Calculated properties

As measured, Cd (phase not stated) has a mean surface energy of 0.67 J/m² (573 K).
Task: estimate the r2SCAN result for a hcp cadmium(101̄0) slab (Cd-terminated, with Cd beneath).
Answer: surface energy 0.6 J/m2